DFT results

PbSc3N2 (No. 194), (10-10) surface by r2SCAN meta-GGA → work function φ 3.0 eV
Ba3Ca4 (No. 139), (110) surface by r2SCAN meta-GGA → work function φ 2.6 eV
ZnTi4N3 (No. 63), (021) surface by r2SCAN meta-GGA → work function φ 3.4 eV
PuNi3-type YIr3, (01-15) surface by r2SCAN meta-GGA → work function φ 4.2 eV
NbOsB (No. 55), (130) surface by r2SCAN meta-GGA → work function φ 4.9 eV
V5Si3N (P63/mcm), (0001) surface by r2SCAN meta-GGA → work function φ 3.7 eV
ScVB4 (P6/mmm), (0001) surface by r2SCAN meta-GGA → work function φ 3.5 eV
LuRu2P2 (No. 139), (001) surface by r2SCAN meta-GGA → work function φ 2.3 eV
Ti5CN4 (No. 12), (101) surface by r2SCAN meta-GGA → work function φ 3.0 eV
ZrWMo (No. 74), (121) surface by r2SCAN meta-GGA → work function φ 3.9 eV
Fe2CoAl (No. 129), (111) surface by r2SCAN meta-GGA → work function φ 4.3 eV
Fe8Co2Ga (No. 12), (100) surface by r2SCAN meta-GGA → work function φ 4.4 eV
Ti5SiSb2 (No. 140), (100) surface by r2SCAN meta-GGA → work function φ 4.2 eV
Dy11Ni4In9 (No. 65), (100) surface, treated as non-magnetic by r2SCAN meta-GGA → work function φ 3.0 eV
Mn4Co5Ga (No. 123), (101) surface by r2SCAN meta-GGA → work function φ 3.9 eV
HfZr7 (No. 71), (001) surface by r2SCAN meta-GGA → work function φ 3.9 eV
Zr3NbC (C2/m), (100) surface by r2SCAN meta-GGA → work function φ 3.7 eV
Ti2NbBi (No. 131), (111) surface by r2SCAN meta-GGA → work function φ 3.7 eV
Ta2VC3 (P-3m1), (01-12) surface by r2SCAN meta-GGA → work function φ 3.8 eV
Sn5Te6 (R-3m), (0001) surface by r2SCAN meta-GGA → work function φ 5.1 eV
NbGeH (No. 187), (11-22) surface by r2SCAN meta-GGA → work function φ 4.3 eV
Ti2TaGe2 (No. 127), (201) surface by r2SCAN meta-GGA → work function φ 4.5 eV
Ho5BeS4 (No. 87), (110) surface by r2SCAN meta-GGA → work function φ 2.8 eV
Y5HfIr6 (No. 65), (132) surface by r2SCAN meta-GGA → work function φ 3.7 eV